Within r2SCAN+D4, the (11-20) BaAg2S2 surface [#164] (8.6 Å slab) is found to have a calculated smallest direct gap of 1.520 eV. Within HSE06@PBE, ordered Ga0.5Al0.5N [#156] is found to have a calculated smallest direct gap of 3.983 eV. A sheet of Sb2Se3 [Pnma] (1 layer) was studied in PBEsol+D3, where its calculated smallest direct gap equals 0.863 eV. When bulk Sb2Se3 (Pnma) is measured, the smallest direct gap is 1.22 eV. CdAs2O6 [#162] was studied in DFT (PBEsol), where its calculated smallest direct gap equals 2.478 eV.